Computed values

| Formula | Case | Functional | Remark | Mean ICOHP of the intact Ru–Ru back bonds before modification, for surface Ru bonded to 1 S of the added atoms [eV] | ICOHP_avg,after of retained Ru–Ru back bonds for surface Ru coordinated by 1 added S [eV] |
|---|---|---|---|---|---|
| initially bare Ru(0001), after adsorbing 7.9 S per nm² | 0.76 nm² cell | r²SCAN+rVV10 | from a provisional projection | -1.57 | -1.48 |